First-principles data

Compound  Symmetry  System  Functional  Remark  Result
LiCdH2  P4/mmm  pressurized to 2.5 GPa  r²SCAN  -  change in volume -5.045 %
WReS4  Cm  under biaxial strain of +3% in the (100) plane  LDA  doubtful: the average over energy may be far from the value at the Fermi level itself, and can even change the other way  density of states within about 0.2 eV of the Fermi level 0.474 states/eV per atom
Ga5P3Sb2  R3m  -  LDA  -  calculated band gap 0.00 eV
Pt3Se2Te4  C2/m  C2/m order with 44% unlike pairs  r2SCAN+D3(BJ)  -  energy of formation -0.42 eV per atom